GaScCu2O4 (P-3m1, No. 164) was studied in r²SCAN, where its first moment of the normalized copper partial phonon density of states equals 159 1/cm, its first moment of the normalized scandium partial phonon density of states equals 298 1/cm, its first moment of the normalized gallium partial phonon density of states equals 213 1/cm and its first moment of the normalized oxygen partial phonon density of states equals 471 1/cm.
AgGa5Se8 (P-42m) was studied in r2SCAN+rVV10, where its first moment of the normalized silver partial phonon density of states equals 81 1/cm, its first moment of the normalized gallium partial phonon density of states equals 174 1/cm and its first moment of the normalized selenium partial phonon density of states equals 153 1/cm.
Within r²SCAN, barium cuprate (Cmcm, No. 63) is found to have a first moment of the normalized barium partial phonon density of states of 94 1/cm, a first moment of the normalized copper partial phonon density of states of 220 1/cm and a first moment of the normalized oxygen partial phonon density of states of 347 1/cm.
Within r²SCAN, InYBaO4 (P21/c, No. 14) is found to have a first moment of the normalized barium partial phonon density of states of 102 1/cm, a first moment of the normalized yttrium partial phonon density of states of 189 1/cm, a first moment of the normalized indium partial phonon density of states of 181 1/cm and a first moment of the normalized oxygen partial phonon density of states of 363 1/cm.
ikunolite (Bi4S3) (R-3m) was studied in r2SCAN+rVV10, where its first moment of the normalized bismuth partial phonon density of states equals 74 1/cm and its first moment of the normalized sulfur partial phonon density of states equals 175 1/cm.
Ca4OCl6 (P63mc, No. 186) was studied in r²SCAN, where its first moment of the normalized calcium partial phonon density of states equals 175 1/cm, its first moment of the normalized oxygen partial phonon density of states equals 386 1/cm and its first moment of the normalized chlorine partial phonon density of states equals 157 1/cm.
Sc2CaSe4 (P2/m, No. 10) was studied in r2SCAN+rVV10, where its first moment of the normalized calcium partial phonon density of states equals 178 1/cm, its first moment of the normalized scandium partial phonon density of states equals 202 1/cm and its first moment of the normalized selenium partial phonon density of states equals 141 1/cm.
In2TeS4 (I4/m) was studied in r2SCAN+rVV10, where its first moment of the normalized indium partial phonon density of states equals 119 1/cm, its first moment of the normalized tellurium partial phonon density of states equals 97 1/cm and its first moment of the normalized sulfur partial phonon density of states equals 235 1/cm.
Within r²SCAN, AlGaCu2S4 (I-4, No. 82) is found to have a first moment of the normalized copper partial phonon density of states of 116 1/cm, a first moment of the normalized gallium partial phonon density of states of 181 1/cm, a first moment of the normalized aluminum partial phonon density of states of 327 1/cm and a first moment of the normalized sulfur partial phonon density of states of 284 1/cm.
Within r²SCAN, LaBa5O6 (C2/m, No. 12) is found to have an average phonon frequency of 173 1/cm, a TD derived from the average phonon frequency of 333 K, a width of the widest forbidden frequency range between phonon bands of 12 1/cm, a ZPE of 32.3 meV per atom and a constant-volume specific heat capacity at 298 K of 0.303 J/g·K.
Within r²SCAN, LaSrS2F (P4/nmm, No. 129) is found to have a first moment of the normalized strontium partial phonon density of states of 124 1/cm, a first moment of the normalized lanthanum partial phonon density of states of 109 1/cm, a first moment of the normalized sulfur partial phonon density of states of 193 1/cm and a first moment of the normalized fluorine partial phonon density of states of 254 1/cm.
La3AgSiS7 (P63) was studied in r²SCAN, where its first moment of the normalized silver partial phonon density of states equals 108 1/cm, its first moment of the normalized lanthanum partial phonon density of states equals 106 1/cm, its first moment of the normalized silicon partial phonon density of states equals 391 1/cm and its first moment of the normalized sulfur partial phonon density of states equals 235 1/cm.
Within r²SCAN, Cs3AlO3 (P21/c) is found to have a first moment of the normalized cesium partial phonon density of states of 66 1/cm, a first moment of the normalized aluminum partial phonon density of states of 458 1/cm and a first moment of the normalized oxygen partial phonon density of states of 359 1/cm.
C15 Bi2Rb was studied in r2SCAN+rVV10, where its first moment of the normalized rubidium partial phonon density of states equals 71 1/cm and its first moment of the normalized bismuth partial phonon density of states equals 56 1/cm.
FeRb3O3 (C2/m, No. 12) was studied in r2SCAN+U, where its first moment of the normalized rubidium partial phonon density of states equals 88 1/cm, its first moment of the normalized iron partial phonon density of states equals 260 1/cm and its first moment of the normalized oxygen partial phonon density of states equals 328 1/cm.
AgCr4SnSe8 (F-43m) was studied in r²SCAN, where its first moment of the normalized silver partial phonon density of states equals 87 1/cm, its first moment of the normalized chromium partial phonon density of states equals 214 1/cm, its first moment of the normalized tin partial phonon density of states equals 123 1/cm and its first moment of the normalized selenium partial phonon density of states equals 149 1/cm.